Computed values

crystal, space group, system, functional, remark, result
MoP, P-6m2, "dissolved Al, rich limits set by the pure elements or spontaneous vacancies, ignoring other compounds", RPBE on r2SCAN geometries, the same calculation in r2SCAN missed its lab check; this route is in doubt, "equilibrium Ea for Mo-vacancy-assisted diffusion from the ground-state site, Mo-rich 7.46 eV; activation energy for Mo-vacancy-mediated diffusion at equilibrium under P-rich conditions, referenced to the most stable site 4.30 eV"
Mo2C, Pbcn, "W solute, rich limits set by the pure elements or spontaneous vacancies, ignoring other compounds", optB86b-vdW on r2SCAN geometries, the same calculation in r2SCAN missed its lab check, "equilibrium Ea for Mo-vacancy-assisted diffusion from the ground-state site, Mo-rich 5.43 eV; activation energy for Mo-vacancy-mediated diffusion at equilibrium under C-rich conditions, referenced to the most stable site 5.15 eV"
Mo2N, I41/amd, "Ti solute, rich limits set by the pure elements or spontaneous vacancies, ignoring other compounds", optB86b-vdW on r2SCAN geometries, "the same calculation in r2SCAN missed its lab check; the host's order may not be its lowest; the perfect host can distort, which makes this less sure; may not be converged with the cell's size; this route is in doubt", "equilibrium Ea for Mo-vacancy-assisted diffusion from the ground-state site, Mo-rich 3.20 eV; activation energy for Mo-vacancy-mediated diffusion at equilibrium under N-rich conditions, referenced to the most stable site 2.95 eV"